Simulation summary

| Compound | System | Functional | Remark | Initial-state contribution to the In 1s binding energy shift from the average over In atoms in the defect-free film [eV] | Initial-state ΔBE(In 1s) vs. the same atom without the defect [eV] |
|---|---|---|---|---|---|
| non-crystalline In–Ga–Zn oxide with [In]:[Ga]:[Zn] = 3:1:1 | In atom (bonded to 6 O; 3.44 Å from the defect) at an O vacancy holding one H (charge +1; as H on metal; the missing O was bonded to 1 In and 2 Ga; nearest metals Ga at 1.9 Å, Ga at 2.2 Å, In at 2.8 Å, In at 3.4 Å and In at 3.5 Å) | r2SCAN | not checked against measurements; a learned potential made the glass; without the cell's charged background, about 0.2 eV higher per unit of positive charge; with the core hole its sign may differ | 0.03 | 0.07 |